Calculated properties

At the r²SCAN level, the Ru-Ti pair (Ru on Cu's site and Ti on Cu's site) in Cu (Fm-3m) (108-site supercell, 3.61 Å apart, on lattice sites 3.57 Å apart, sharing 4 host neighbours) shows a relaxation volume difference ΔΩ$_{rel}$ (pair minus sum of isolated defects) of 0.0 Å³, a maximum host-atom displacement of 0.05 Å, a Bader charge on Ru of -0.25 e, a d$_{min}$(Ru-Cu) of 2.55 Å, a displacement of Ru from the ideal lattice site of 0.02 Å and a Bader charge on Ti of 1.40 e.
At the r²SCAN level, the Ru_Mo-C_i pair in molybdenum (Im-3m) (108-site supercell, pair distance 1.92 Å, no shared host neighbors, C coordinated to 5 Mo) shows a relaxation volume difference ΔΩ$_{rel}$ (pair minus sum of isolated defects) of -0.5 Å³, a maximum host-atom displacement of 0.36 Å, a Bader charge on Ru of -0.58 e, a d$_{min}$(Ru-Mo) of 2.58 Å, a displacement of Ru from the ideal lattice site of 0.41 Å and a Bader charge on C of -1.36 e.
At the r²SCAN level, the substitutional Ti-S pair (both on Ru sites) in elemental ruthenium (P6$_3$/mmc) (3.75 Å pair in a 96-site cell, parent sites 4.27 Å apart, 3 host atoms common to both first shells) shows a relaxation volume difference ΔΩ$_{rel}$ (pair minus sum of isolated defects) of 0.7 Å³, a maximum host-atom displacement of 0.07 Å, a Bader charge on Ti of 1.43 e, a d$_{min}$(Ti-Ru) of 2.66 Å, a displacement of Ti from the ideal lattice site of 0.00 Å and a Bader charge on S of -0.51 e.
At the r²SCAN level, the As_Si–O_Ni pair with O off-center in nickel monosilicide (Pnma) (MnP-type, 96-site supercell, pair separation 4.59 Å, lattice-site separation 3.48 Å, no common host neighbors, O coordinated by 3 Si) shows a relaxation volume difference ΔΩ$_{rel}$ (pair minus sum of isolated defects) of -0.1 Å³, a maximum host-atom displacement of 0.31 Å, a Bader charge on As of -0.12 e, a d$_{min}$(As-Ni) of 2.30 Å, a displacement of As from the ideal lattice site of 0.04 Å and a Bader charge on O of -1.74 e.
At the r²SCAN level, the C-H interstitial pair in ruthenium monoaluminide (Pm-3m) (CsCl-type structure, 108-site supercell, separation 3.38 Å, 1 shared host neighbour, C with 2 Al and 4 Ru neighbours, H with 2 Ru and 2 Al neighbours) shows a relaxation volume difference ΔΩ$_{rel}$ (pair minus sum of isolated defects) of 0.1 Å³, a maximum host-atom displacement of 0.44 Å, a Bader charge on C of -1.53 e, a d$_{min}$(C-Al) of 1.93 Å, a Bader charge on H of -0.52 e and a d$_{min}$(H-Ru) of 1.67 Å.
According to r²SCAN, the Cl-O pair (Cl off-centre on a vacant Al site and interstitial O) in CuAl2 (I4/mcm) (θ phase structure, 96-site supercell, 5.88 Å apart, sharing no host neighbours, Cl beside 3 Al, O beside 4 Al) has a relaxation volume difference ΔΩ$_{rel}$ (pair minus sum of isolated defects) of -0.4 Å³, a maximum host-atom displacement of 0.47 Å, a Bader charge on Cl of -1.04 e, a d$_{min}$(Cl-Al) of 2.39 Å, a displacement of Cl from the ideal lattice site of 1.29 Å and a Bader charge on O of -1.82 e.
According to r²SCAN, the Mn_Rh-O_i pair in metallic rhodium (Fm-3m) (108-site supercell, pair separation 4.19 Å, 1 common host neighbor, O coordinated by 4 Rh) has a relaxation volume difference ΔΩ$_{rel}$ (pair minus sum of isolated defects) of -0.3 Å³, a maximum host-atom displacement of 0.30 Å, a Bader charge on Mn of 0.88 e, a d$_{min}$(Mn-Rh) of 2.52 Å, a displacement of Mn from the ideal lattice site of 0.07 Å and a Bader charge on O of -0.85 e.